DFT results

## CoV [Pm-3m, #221]
rev-vdW-DF2 results
density of states within about 0.2 eV of the Fermi energy: 1.113 states/eV per atom
average electron speed at the Fermi level: 2.559 10⁵ m/s
DOS spin polarization near EF: 67.60 %
maximum local spin moment: 1.185 Bohr magnetons

## YAg8 [I4/mmm], (101) surface, 7.6 Å film
DFT (PBEsol) results
surface energy γ: 1.1 J/m^2

## CdInGaO4 [Cm], neutral O vacancy (next to 1 Cd, 1 Ga and 2 In), 28-atom cell, from the pure elements
DFT (PBEsol) results
E_f: 3.0 eV

## chalcopyrite zinc germanium arsenide
PET-MAD-S 1.6 (machine-learned potential) results
Hill shear modulus: 38.98 GPa
modulus of elasticity (Hill average): 97.41 GPa
elastic tensor component C11: 99.76 GPa
elastic tensor component C12: 46.61 GPa
elastic tensor component C13: 47.77 GPa
elastic tensor component C33: 99.46 GPa

## LaInO [P4/nmm, #129]
BLYP results
remark: doubtful
density of states within about 0.2 eV of the Fermi energy: 0.499 states/eV per atom

## Ta2NbWC3(11-20) surface [R3m, #160], 6.2 Å film
vdW-DF-cx results
work function Φ: 3.7 eV

## Mn2TiSe4(010) surface [Cm, #8], 3.5 Å film
HISS results
magnetization M: 1.4 Bohr magnetons per atom

## Hf2GaN [R-3m, #166]
DFT (PBEsol) results
remark: without LO-TO splitting
highest-frequency Γ mode without LO–TO splitting: 545 cm⁻¹